First-principles data

crystal & system & functional & remark & result \\
\hline
amorphous In-Zn oxide (In:Zn = 1:2) & In atom (bonded to 5 O; 2.98 Å from the defect) at an O vacancy holding one H (charge -1; as H on metal; the missing O was bonded to 5 Zn; nearest metals Zn at 1.8 Å, Zn at 1.9 Å, Zn at 2.1 Å, Zn at 2.2 Å and Zn at 2.3 Å) & DFT (r2SCAN) & such values missed their lab check, which had only other elements; a learned potential made the glass; it may ionize in a larger cell; metals trap two of the electrons, and in HSE06 such forms are almost never as stable as charge +1; the sign means little, as η is near 1 & ¹¹⁵In C_Q -116 MHz; η (EFG) 0.93 \\
amorphous In-Zn mixed oxide with a molar In-to-Zn ratio of 1:3 & In atom (bonded to 5 O; 2.62 Å from the defect) at interstitial H (charge +1; as a hydroxyl; nearest metals Zn at 2.4 Å, Zn at 2.4 Å, Zn at 2.6 Å, Zn at 2.6 Å and In at 2.6 Å) & DFT (r2SCAN) & such values missed their lab check, which had only other elements; a learned potential made the glass & ¹¹⁵In C_Q 204 MHz; η (EFG) 0.77 \\
amorphous In-Ga mixed oxide with a molar In-to-Ga ratio of 3:1 & In atom (bonded to 6 O; 3.96 Å from the defect) at interstitial H (charge -1; as H on metal; nearest metals In at 1.8 Å, In at 1.9 Å, In at 3.0 Å, In at 3.1 Å and In at 3.1 Å) & HSE06 on r²SCAN geometries & such values missed their lab check, which had only other elements; a learned potential made the glass; usually not the lowest form at this charge & ¹¹⁵In C_Q 151 MHz \\
amorphous In-Ga-Zn oxide (In:Ga:Zn = 5:1:6) & In atom (bonded to 5 O; 3.65 Å from the defect) at interstitial H (charge -1; as a hydroxyl; nearest metals In at 2.7 Å, Zn at 2.7 Å, Ga at 2.8 Å, Zn at 2.8 Å and Zn at 3.3 Å) & LAK on r²SCAN geometries & such values missed their lab check, which had only other elements; a learned potential made the glass; it may ionize in a larger cell; metals trap two of the electrons, and in HSE06 such forms are almost never as stable as charge +1 & ¹¹⁵In C_Q 279 MHz \\